DFT results

## MgPb2Hg3S6 (P4/mmm)
LDA results
remark: doubtful
electronic density of states near the Fermi level (within about 0.4 eV): 0.244 states/eV per atom

## pyrite-type rhodium disulfide
r2SCAN results
electronic density of states near the Fermi level (within about 0.4 eV): 0.702 states/eV per atom

## Ta3CN2 (Amm2)
LDA results
electronic density of states near the Fermi level (within about 0.4 eV): 0.227 states/eV per atom

## PtNi6 (C2/m), spin-paired calculation
LDA results
remark: doubtful
electronic density of states near the Fermi level (within about 0.4 eV): 1.966 states/eV per atom

## Ge2SiC (Pmm2), under 7.5 GPa pressure
PBE results
electronic density of states near the Fermi level (within about 0.4 eV): 0.126 states/eV per atom

## HfTi3Si8 (Amm2)
r2SCAN+rVV10 results
electronic density of states near the Fermi level (within about 0.4 eV): 0.250 states/eV per atom

## TaWN2 (P-6)
PBE results
electronic density of states near the Fermi level (within about 0.4 eV): 0.472 states/eV per atom

## LiAlFe4Se8 (F-43m), on the lattice of LiAlCo4Se8
r2SCAN results
electronic density of states near the Fermi level (within about 0.4 eV): 0.563 states/eV per atom
spin polarisation in the vicinity of the Fermi level: 6.94 %
largest local spin magnetic moment μ_spin: 2.554 Bohr magnetons

## MgCu5S3Se3 (P3m1)
r2SCAN results
electronic density of states near the Fermi level (within about 0.4 eV): 0.688 states/eV per atom

## Zr3TaTi4Si8 (Pmm2)
PBE results
electronic density of states near the Fermi level (within about 0.4 eV): 0.571 states/eV per atom

## antiperovskite ZnCo3C, FM ordering
rSCAN results
electronic density of states near the Fermi level (within about 0.4 eV): 0.796 states/eV per atom
spin polarisation in the vicinity of the Fermi level: -57.47 %
largest local spin magnetic moment μ_spin: 1.364 Bohr magnetons

## NbWMo2S8 (Pmm2), -3% biaxial strain in the (010) plane
LDA results
electronic density of states near the Fermi level (within about 0.4 eV): 0.242 states/eV per atom